Computed values

Formula, Space group, System, measured, Method, Result
CsLiI2, P4/nmm, +3% uniaxial strain along [001], -, evGW0@r2SCAN, calculated smallest direct gap 6.248 eV
MgCdZn2Se4, #121, -, -, DFT-PBEsol, highest zone-center phonon frequency of the computed cell 300.6 cm^-1; hole effective mass (harmonic mean over directions) 0.246 m_0
NiAs-type MgSe, -, -, "MgSe (zincblende, F-43m): band gap 4.0 eV", hybrid DFT (HSE06), calculated bandgap energy 3.35 eV
Ge2SSe3, Cm, -1.2% biaxial strain in the (001) plane, -, HSE06+D3(BJ), calculated bandgap energy 1.85 eV